LAK run on HfTe5, freestanding sheet finished: work function = 4.23 eV
DFT-PBEsol run on rhombohedral GaAgOTe (R3m), at the lattice parameters of AgGaOSe finished: density of states within about 0.2 eV of the Fermi level = 0.364 states/eV per atom
MACE-MPA-0 (machine-learned potential) run on cubic RuSi2 (Fm-3m) finished: lowest optical phonon at the zone centre (negative if imaginary) = 217.4 cm⁻¹
PBEsol0 run on rhombohedral Zn4MgO5 (R3m) finished: computed band gap = 3.31 eV [experiment: Zn0.8Mg0.2O (alloy, wurtzite, P63mc): optical gap 3.75 eV (film, 300 K, nominal composition, Mg fraction 0.1725 by EDX, Tauc plot of absorption)]